MS1 gives HfTaTi2N4 (Pmmm) (remark: doubtful: it includes the strain energy of another functional's geometry) a formation energy of -1.52 eV/atom.
DFT-PBEsol predicts that Ga$_{2}$Se$_{2}$Te (I4$_{1}$md, #109) (+1% [001] uniaxial strain, lateral dimensions fixed) has a total (electronic + ionic) dielectric constant of 10.0.
r2SCAN+D3(BJ) predicts that Ta$_{2}$SnVS$_{8}$ (Pmm2, #25) (remark: doubtful) has a net magnetic moment μ of 0.13 μB per atom.
DFT-PBEsol predicts that A15 Ta$_{3}$Sn (-1% uniaxial strain parallel to [111]) (remark: doubtful: a reported test of magnetic order or of stability may not show what is said of it) has a strain energy E$_{s}$ of -0.912 meV atom⁻¹ and a σ$_{uniaxial}$ (tensile > 0) of 0.654 GPa.